DFT results

Calculations on a freestanding (100)-oriented tetragonal HfO2 (P42/nmc) thin film with a thickness of 6 cation layers (indexed with a = 3.6 Å, b = 3.6 Å, c = 5.2 Å, no adsorbates) with r2SCAN+rVV10 (remark: not checked against measurements; the film left that phase as it relaxed, and what it became depends on the search) yield an effective co-ordination number of cation layer 1, counting inwards from each face and averaging the two of 5.6, an effective co-ordination number of cation layer 2, counting inwards from each face and averaging the two of 6.5 and an effective co-ordination number of cation layer 3, counting inwards from each face and averaging the two of 6.4.